Simulation summary

## stannite copper cadmium germanium selenide in #121
B1WC results
calculated HOMO-LUMO energy gap ΔEHL: 0.711 eV

## Sn₂Ge₂BSi₇ in #1, near configuration
DFT (PBEsol) results
calculated HOMO-LUMO energy gap ΔEHL: 0.000 eV